Simulation summary

## clean TiN(100) surface, reaction Mo(CO)6 → Mo(CO)5* + CO* at a full inhibitor layer of butyltrihydroxysilane (bound by Si(nBu)(OH)3 → SiC4H11O3* + ½ H2; 5.6 per nm²), 1.78 nm² supercell
r²SCAN+rVV10 results
remark: not checked against measurements; a structure isn't fully relaxed; a surface atom is drawn up, over an unknown barrier; from a constrained structure, not a true saddle; its electronic state is in doubt
transition-state energy (relative to the separated reactants): 9.36 eV
activation barrier (from the adsorbed state): 9.68 eV
shift of the transition-state energy by the inhibitor (inhibited less uninhibited surface, each at its best site): 10.44 eV

## wurtzite CoO(0001) with 5.7 bridging OH per nm² (a model of cobalt's native oxide), reaction [C2H5O]* + Hf(NMe2)4 → NMe2* + [C2H5O]Hf(NMe2)3 (Hf(NMe2)4 = tetrakis(dimethylamido)hafnium) at a full inhibitor layer of ethanol (bound by EtOH + OH* → C2H5O* + H2O; 5.7 per nm²), 1.40 nm² cell
optB88-vdW//r²SCAN+rVV10 results
remark: not checked against measurements; an unconfirmed saddle; this method nearly closes the oxide's gap
transition-state energy (relative to the separated reactants): 1.20 eV
activation barrier (from the adsorbed state): 2.08 eV

## OH/H-terminated Si(100)-(2×1) (one of each per dimer, all OH on the same side of the dimer row), reaction Ru(tmm)(CO)3 → Ru(tmm)(CO)2* + CO (Ru(tmm)(CO)3 = tricarbonyl(trimethylenemethane)ruthenium) at a full inhibitor layer of (dimethylamino)trimethylsilane (bound by SiMe3(NMe2) + H* → SiC3H9* + C2H7N; 3.4 per nm²), 1.18 nm² supercell
optB88-vdW//r²SCAN+rVV10 results
remark: not checked against measurements; a surface atom is drawn up, over an unknown barrier; from a constrained structure, not a true saddle; its electronic state is in doubt; other bonds change too
transition-state energy (relative to the separated reactants): 4.71 eV
activation barrier (from the adsorbed state): 5.25 eV
shift of the transition-state energy by the inhibitor (inhibited less uninhibited surface, each at its best site): 3.76 eV

## bare Ru(0001), reaction Ir(MeCp)(chd) → Ir(MeCp)* + chd* (Ir(MeCp)(chd) = (1,3-cyclohexadiene)(methylcyclopentadienyl)iridium), 1.01 nm² cell
optB88-vdW//r²SCAN+rVV10 results
remark: r2SCAN+rVV10 missed its lab check on barriers; crowded by its periodic images; the saddle covers only part of the step
transition-state energy (relative to the separated reactants): -1.92 eV

## wurtzite ZnO(0001) surface hydroxylated with 5.6 OH/nm² at bridging sites, reaction [C6H6N]* + MoO2Cl2 → Cl* + [C6H6N]MoO2Cl at a full inhibitor layer of aniline (bound by aniline + OH* → C6H6N* + H2O; 4.9 per nm²), less one molecule per cell,, 1.44 nm² supercell
optB88-vdW//r²SCAN+rVV10 results
remark: not checked against measurements; an unconfirmed saddle; the polar slab has an unscreened field
transition-state energy (relative to the separated reactants): -0.47 eV
activation barrier (from the adsorbed state): 0.10 eV

## a-HfO2 (6.7 OH/nm²), reaction O-[C4H12NSi]* + Hf(NO3)4 → O-Hf(NO3)3* + [C4H12NSi]NO3 at a full inhibitor layer of bis(dimethylamino)dimethylsilane (bound by SiMe2(NMe2)2 + H* → SiC4H12N* + C2H7N; 1.7 per nm²), 1.19 nm² supercell
optB88-vdW//r²SCAN+rVV10 results
remark: not checked against measurements; an unconfirmed saddle; one patch of a glass that a learned potential made
transition-state energy (relative to the separated reactants): 1.06 eV
activation barrier (from the adsorbed state): 1.86 eV

## W (110), bare, reaction [C2H5O]* + MoO2Cl2 → Cl* + [C2H5O]MoO2Cl* at a full inhibitor layer of ethanol (bound by EtOH → C2H5O* + ½ H2; 6.7 per nm²), less one molecule per cell,, 1.48 nm² supercell
optB88-vdW//r²SCAN+rVV10 results
remark: not checked against measurements; the reference layer relaxed to a lower form; the top may be a constrained point on the way into the layer
transition-state energy (relative to the separated reactants): -0.32 eV

## bare Cu(111), reaction Ru(dmpd)2 → Ru(dmpd)* + dmpd* (Ru(dmpd)2 = bis(2,4-dimethylpentadienyl)ruthenium) at a full inhibitor layer of butanethiol (bound by BuSH → C4H9S* + ½ H2; 6.1 per nm²), 1.48 nm² cell
optB88-vdW//r²SCAN+rVV10 results
remark: not checked against measurements; a surface atom is drawn up, over an unknown barrier; from a constrained structure, not a true saddle
transition-state energy (relative to the separated reactants): 3.41 eV
activation barrier (from the adsorbed state): 4.02 eV
shift of the transition-state energy by the inhibitor (inhibited less uninhibited surface, each at its best site): 2.65 eV

## a-SiO2 (4.1 OH/nm²), reaction O-[C3H9Si]* + AlH3(NMe3) → O-AlH2(NMe3)* + [C3H9Si]H (AlH3(NMe3) = trihydrido(trimethylamine)aluminium) at a full inhibitor layer of (dimethylamino)trimethylsilane (bound by SiMe3(NMe2) + H* → SiC3H9* + C2H7N; 2.8 per nm²), 1.45 nm² supercell
rev-vdW-DF2//r²SCAN+rVV10 results
remark: not checked against measurements; one patch of a glass that a learned potential made; the slab has a lower form
transition-state energy (relative to the separated reactants): 0.71 eV
activation barrier (from the adsorbed state): 1.10 eV
reaction energy (from the separated reactants to the adsorbed products): -0.34 eV
reaction energy (from the separated reactants to the separated products): -0.47 eV

## Co (0001), bare, reaction C4H7O* + H2O → butanal + OH* at a full inhibitor layer of butanal (bound by butanal → C4H7O* + ½ H2; 6.1 per nm²), 1.47 nm² supercell
r²SCAN+rVV10 results
remark: this method missed its lab check on layers' densities and losses; a higher saddle may lie on the way
transition-state energy (relative to the separated reactants): 1.26 eV
largest barrier from a minimum on the path itself: 1.01 eV

## amorphous Si3N4 with 4.3 F and 4.3 NH per nm², reaction N-H* + Mo(PhEt)2 → N-Mo(PhEt)(PhEt·H)* (Mo(PhEt)2 = bis(ethylbenzene)molybdenum), 1.16 nm² cell
optB88-vdW//r²SCAN+rVV10 results
remark: r2SCAN+rVV10 missed its lab check on barriers; a lower path may exist; a structure isn't fully relaxed; its edge-sharing tetrahedra may be unusually reactive; one patch of a glass that a learned potential made; the slab has a lower form
transition-state energy (relative to the separated reactants): 0.88 eV

## bare NiSi(010), in the setting Pnma, whose b is the shortest axis, reaction [C6H5N]H* + Ru(EtCp)2 → [C6H5N]Ru(EtCp)* + EtCpH (Ru(EtCp)2 = bis(ethylcyclopentadienyl)ruthenium) at a full inhibitor layer of aniline (bound by aniline → C6H6N* + H*; 2.7 per nm²), 1.13 nm² cell
optB88-vdW//r²SCAN+rVV10 results
remark: not checked against measurements; from a constrained structure, not a true saddle; other bonds change too; the slab has a lower form
transition-state energy (relative to the separated reactants): 2.36 eV
activation barrier (from the adsorbed state): 3.59 eV

## amorphous Al2O3 with 7.2 OH per nm², reaction O-[C3H9Si]* + InMe3 → O-InMe2* + [C3H9Si]Me (InMe3 = trimethylindium) at a full inhibitor layer of (dimethylamino)trimethylsilane (bound by SiMe3(NMe2) + H* → SiC3H9* + C2H7N; 2.7 per nm²), less one molecule per cell,, 1.11 nm² cell
r²SCAN+rVV10 results
remark: not checked against measurements; one patch of a glass that a learned potential made; the slab has a lower form
transition-state energy (relative to the separated reactants): 2.09 eV
activation barrier (from the adsorbed state): 3.41 eV
reaction energy (from the separated reactants to the adsorbed products): -0.42 eV
reaction energy (from the separated reactants to the separated products): 0.15 eV

## OH-terminated a-WO3 (4.1 OH/nm²) as a model for tungsten native oxide, reaction [C2H5O]* + MoCl5 → Cl* + [C2H5O]MoCl4 at a full inhibitor layer of ethanol (bound by EtOH + OH* → C2H5O* + H2O; 3.4 per nm²), less one molecule per cell,, 1.46 nm² supercell
r²SCAN+rVV10 results
remark: not checked against measurements; a higher saddle may lie on the way; a lower path may exist; an unconfirmed saddle; one patch of a glass that a learned potential made
transition-state energy (relative to the separated reactants): 0.83 eV
activation barrier (from the adsorbed state): 1.89 eV